According to r2SCAN, Si impurity at the coincidence-matched Ru(0001)/Ta(110) (bcc) heterointerface (substituting on the most compressed Ru site, one solute atom per 0.76 nm², matched at 6:5 surface cells, rotated by 19.5°, Ta strained by 0.2% and -1.8%) (remark: not checked against measurements; an idealized interface, with no sites tried inside the Ta) has a segregation energy relative to a substitutional site in bulk Ru (negative = favorable segregation) of -0.04 eV.
According to r2SCAN, the Ti-doped (20-21)[1-210] symmetric tilt GB in hcp Ru (0.72 nm² per solute atom) (remark: this method missed its lab check) has a ΔE_seg for the most stable segregation site, bulk Ru substitutional reference (negative = attractive) of -0.49 eV.
At the RPBE level, tantalum segregated at the Ru(0001)∥TiN(001) coincidence interface (interfacial solute density of one atom per 1.01 nm², 16:11 surface cells in coincidence at 4.3°, TiN side strained by 3.1% and -0.2%) (remark: not checked against measurements; an idealized interface, with no sites tried inside the TiN) shows a ΔE_seg for the most stable segregation site, bulk Ru substitutional reference (negative = attractive) of -0.64 eV.
According to PBEsol, Mg at the coincidence interface of Ru(0001) with β-Si3N4(0001) (one solute atom per 1.58 nm², matched at 25:3 surface cells, rotated by 30°, Si3N4 strained by 2.6% and 2.6%) (remark: not checked against measurements; an idealized interface, with no sites tried inside the Si3N4) has a ΔE_seg for the most stable segregation site, bulk Ru substitutional reference (negative = attractive) of -2.08 eV.
At the PBEsol level, Co at the Ru(0001)/N-terminated wurtzite AlN(000-1) coincidence interface (interfacial solute density of one atom per 0.76 nm², 4:3 surface cells in coincidence at 30°, AlN side strained by 0.5% and 0.5%) (remark: not checked against measurements; an idealized interface, with no sites tried inside the AlN) shows a ΔE_seg for the most stable segregation site, bulk Ru substitutional reference (negative = attractive) of -0.22 eV.
According to PBEsol, Cl at the coincidence interface of Ru(0001) with Si-terminated 3C-SiC(111) (one solute atom per 0.76 nm², matched at 4:3 surface cells, rotated by 30°, SiC strained by 1.4% and 1.4%) (remark: not checked against measurements; an idealized interface, with no sites tried inside the SiC) has a ΔE_seg for the most stable segregation site, bulk Ru substitutional reference (negative = attractive) of -1.68 eV.
At the r2SCAN level, Si at the coincidence interface of Ru(0001) with Al-terminated α-Al2O3(0001) (energetically preferred interstitial site, solute coverage of one atom per 0.76 nm², surface unit cells matched 3:1, relative rotation 30°, -1.6% and -1.6% strain on Al2O3) (remark: not checked against measurements; an idealized interface, with no sites tried inside the Al2O3; the cell's two interfaces act on each other across the thin layer) shows a segregation energy relative to a substitutional site in bulk Ru (negative = favorable segregation) of 0.77 eV.
According to RPBE, Ta at the coincidence interface of Ru(0001) with Ta-terminated WC-type TaN(0001) (interfacial solute density of one atom per 1.01 nm², 16:13 surface cells in coincidence at 13.9°, TaN side strained by 2.2% and 2.2%) (remark: not checked against measurements; an idealized interface, with no sites tried inside the TaN) has a ΔE_seg for the most stable segregation site, bulk Ru substitutional reference (negative = attractive) of -0.20 eV.
At the PBEsol level, Mo solute at the coincidence interface between Ru(0001) and Ti(0001) (1 solute per 1.01 nm², 16:13 surface unit cell match, twist angle 13.9°, Ti strain 2.2% and 2.2%) (remark: not checked against measurements; an idealized interface, with no sites tried inside the Ti) shows a ΔE_seg for the most stable segregation site, bulk Ru substitutional reference (negative = attractive) of -0.13 eV.